Computed values

| compound | space group | case | theory | lattice contribution to the thermal conductivity at 300 K, maximized over direction (Boltzmann equation, r2SCAN functional) [W/m·K] | direction-averaged phonon thermal conductivity of the isotopically pure crystal at 300 K from the Boltzmann transport equation with r2SCAN [W/m·K] | 4ph scattering rate Γ$_{4ph}$ normalised by the total rate for heat-carrying modes at 300 K (BTE with r2SCAN force constants) [%] | cutoff MFP giving half of the total lattice thermal conductivity at 300 K by the BTE with the r2SCAN meta-GGA [nm] |
|---|---|---|---|---|---|---|---|
| PrPtSb | F$\bar{4}$3m | temperature: 300 | DFT-r2SCAN | 2.07 | 2.07 | 17 | 40.9 |